{"compound": "bare W(110) vs. amorphous Si3N4, NH2 and NH densities 4.3 and 4.3 nm⁻²", "system": "initial uptake of MoOF4 after the inhibitor bis(dimethylamino)dimethylsilane (100 Pa; a layer with a one-molecule gap in each cell wherever it stays), gas-phase precursor at a pressure of 10 Pa", "method": "transition-state theory on rev-vdW-DF2//r2SCAN+rVV10 (no better than guessing on published processes)", "remark": "this method missed its lab check on sticking probabilities; first steps on ideal surfaces, not a film's selectivity; one patch of a glass that a learned potential made; the slab has a lower form; this approach missed its lab check on selectivity; uptake on W(110) may be too high", "decadic logarithm of the uptake rate ratio r(W(110))/r(Si3N4) at 250 °C": 0.0, "decadic logarithm of the uptake rate ratio r(W(110))/r(Si3N4) at 400 °C": 0.1, "decadic logarithm of the uptake rate ratio r(W(110))/r(Si3N4) at 550 °C": 0.2}